compound; symmetry; system; method; result
Cs4TeI2; Cmmm; -; r²SCAN+rVV10; theoretical direct gap Eg^dir 1.68 eV
AcAs; Fm-3m, #225; -; DFT-r2SCAN; magnetic moment per atom 0.00 μB/atom
BiGaO3; Amm2, #38; -; DFT-r2SCAN; theoretical band gap 3.37 eV
(010)-oriented MgPtBe2 surface; Cmcm, #63; -; DFT-PBEsol; surface formation energy 1.10 J m-2
(114)-oriented Pt12Ga3Sb surface; P4/mmm, #123; -; DFT-r2SCAN; work function 5.15 eV
CdGeSe3; C222_1, #20; -; DFT-HSE06; theoretical direct gap Eg^dir 2.40 eV
VB3; C2/m, #12; -; DFT-r2SCAN; ΔHf -0.55 eV per atom
AgCu3O2; I4132; (111) surface; r²SCAN+U; surface formation energy 0.71 J m-2